First-principles data

| Formula | Space group | System | Theory | Remark | Atomic volume [Å³ per atom] |
|---|---|---|---|---|---|
| Pb3ZrTi2O9 | P4mm | - | DFT-PBEsol | doubtful: it relaxed to a cell whose proportions differ from the given one's by over 8% | 13.1 |
| FrGaO2 | I-42d | under biaxial strain of -2.4% in the (001) plane | DFT-r2SCAN | - | 18.3 |